Computed values

[PBEsol+DMFT] CaNi2Sb2 (space group I4/mmm): theoretical energy band gap = 0.0 eV
[DFT-r2SCAN] Sc3FeGa3Ge2 (space group P-62m), +1% biaxial strain in the (10-10) plane: length of lattice vector c = 3.999 Å, crystallographic density D_x = 5.887 g cm⁻³, average nearest-neighbor distance = 2.587 Å, shortest Ga–neighbor distance in the first coordination shell = 2.521 Å, longest Ga bond length in the first coordination shell = 2.677 Å, ε_⊥ (normal to the (10-10) plane) = -0.672 %
[DFT-r2SCAN] AuK3Na2O2Te (space group P-4m2), +2% equibiaxial strain in (001): average volume per atom = 28 Å³ per atom
[r2SCAN+rVV10] SrLaFeSnO6 (space group Pc) (remark: not the ground state): net spin moment = 0.5 μB per atom
[WC] GeO10Sc4Si (space group I-4m2), +1.5% [110]/[001] shear strain: theoretical energy band gap = 2.5 eV
[DFT-HSE06] Ga4MgSr (space group P-6m2): theoretical energy band gap = 0.0 eV
[PET-OMat-S (machine-learned potential)] Nb4Ni3 (space group P6/mmm), cell parameters taken from Nb4Au3: Voigt–Reuss–Hill shear modulus = 53.15 GPa, isotropic Young's modulus in the Voigt–Reuss–Hill (VRH) scheme = 133.8 GPa, C11 = 150.0 GPa, C12 = 57.57 GPa, C13 = 47.91 GPa, C33 = 239.3 GPa
[r2SCAN+rVV10] Ge2Hf3SiTi3 (space group P-62m) (remark: doubtful: it includes the strain energy of another functional's geometry): ΔE_f = -0.8 eV per atom
[DFT (LDA)] strontium hexafluorotitanate (SrTiF6) (space group R-3m): C13 = 50.39 GPa, C33 = 191.2 GPa, C44 = 28.43 GPa, polycrystalline Poisson's ratio ν (Hill average) = 0.325, polycrystalline P-wave velocity = 5.789 km/s, polycrystalline transverse sound velocity = 2.949 km/s
[HISS] CaBe2Ge2-type Co2P2U: net spin moment = 0.6 μB per atom
[DFT-HSE06] AgAsI6Li2 (space group R-3), at 4 GPa: theoretical smallest direct gap = 2.726 eV, directionally averaged hole effective mass (harmonic mean) = 0.499 m_e
[DFT-HSE06] K2Li2SeTe (space group P4mm): a-axis lattice constant = 4.661 Å, length of lattice vector c = 7.508 Å, crystallographic density D_x = 3.040 g cm⁻³, average nearest-neighbor distance = 2.945 Å
[PBEsol+DMFT] B2 CoFe (space group Pm-3m): largest paramagnetic-state d-shell local moment at long times = 2.353 μB, largest instantaneous d-shell magnetic moment = 2.642 μB
[DFT-r2SCAN] KBaHgSb (space group F-43m) (remark: doubtful): extinction coefficient at 589 nm = 2.912
[BEEF-vdW] Al9Mn2Sr (space group P6/mmm): net spin moment = 0.2 μB per atom
[DFT-r2SCAN] CrPbRh2 (space group I4/mmm): a-axis lattice constant = 4.167 Å, length of lattice vector c = 7.347 Å, crystallographic density D_x = 12.11 g cm⁻³, average nearest-neighbor distance = 2.777 Å, shortest Cr–neighbor distance in the first coordination shell = 2.777 Å, longest Cr bond length in the first coordination shell = 2.946 Å
[N12] C2Mg2NbZr3 (space group P3m1): theoretical energy band gap = 0.0 eV
[MS0] In3Al3P4As2 (space group P3m1), +3% biaxial strain in the (0001) plane: directionally averaged hole effective mass (harmonic mean) = 0.263 m_e, energy difference ΔE with respect to the unstrained lattice = 20.22 meV/atom, half-trace of the in-plane stress tensor (compression negative) = 4.429 GPa
[DFT-PBEsol] MgSSe4Zn4 (space group R3m), -1.5% equibiaxial strain in (10-10): directionally averaged hole effective mass (harmonic mean) = 0.315 m_e, energy difference ΔE with respect to the unstrained lattice = 3.696 meV/atom, half-trace of the in-plane stress tensor (compression negative) = -1.661 GPa
[PBEsol+DMFT] NbCo2 (space group P63/mmc), +1.6% biaxial strain in the (0001) plane, other dimensions held: theoretical energy band gap = 0.0 eV [experiment: unstrained NbCo2 (MgCu2 type, Fd-3m): band gap = 0 eV (a metal, no gap)]
[DFT (LDA)] BaF6RbRh (space group F-43m): average volume per atom = 14 Å³ per atom
[BLYP+SOC] Fe2Rh5Pt (space group I4/mmm): theoretical energy band gap = 0.0 eV
[HSE06+D3(BJ)] C6H6BrN (space group P2_1/m) (remark: doubtful: it includes the strain energy of another functional's geometry): ΔE_f = -0.1 eV per atom
[DFT-PBEsol] IrRuY (space group Imma), -1.2% equibiaxial strain in (001) (remark: doubtful: the average over energy may be far from the value at the Fermi level itself, and can even change the other way): density of electronic states g(E) within roughly 0.2 eV on either side of the Fermi level = 0.945 states/eV per atom
[MACE-MPA-0 (machine-learned potential)] AgTi2 (space group I4/mmm), uniaxial strain ε = -0.75% along [001]: average volume per atom = 17 Å³ per atom
[HSE06+BSE] Be3MgSe4 (space group P-43m), -3% equibiaxial strain in (001): RI at 589 nm (incl. excitons) = 2.587
[DFT-PBEsol] CuAsSe (space group Pbcn): ΔE_f = -0.1 eV per atom
[DFT-PBEsol] Ag4Al3Cu5 (space group P3m1): density of electronic states g(E) within roughly 0.4 eV on either side of the Fermi level = 0.263 states/eV per atom
[DFT-PBEsol] Hg2Mg3S4Se (space group I-4m2): wavenumber of the lowest-lying optical phonon at the Brillouin zone centre (negative if imaginary) = 28.08 cm⁻¹
[DFT-r2SCAN] 2H-SiC (space group P63mc): Voigt–Reuss–Hill shear modulus = 202.4 GPa, isotropic Young's modulus in the Voigt–Reuss–Hill (VRH) scheme = 468.5 GPa, C11 = 535.5 GPa, C12 = 105.9 GPa, C13 = 47.45 GPa [experiment: SiC (hexagonal (α)): shear modulus = 192 GPa (ceramic, 293 K, high purity, hot-pressed powder); SiC (α, P63mc): Young's modulus = 414 GPa (ceramic)]
[N12] CuF6Mo (space group P3) (remark: doubtful): density of electronic states g(E) within roughly 0.4 eV on either side of the Fermi level = 0.629 states/eV per atom, spin polarization near the Fermi level = -35.47 %, largest atomic spin magnetic moment = 1.589 μB
[PET-OMat-S (machine-learned potential)] Cr2Pd9Zr (space group P4/mmm): C44 = 95.90 GPa, polycrystalline Poisson's ratio ν (Hill average) = 0.283, polycrystalline P-wave velocity = 4.795 km/s, polycrystalline transverse sound velocity = 2.639 km/s, elastic Debye temperature θ_D = 352.3 K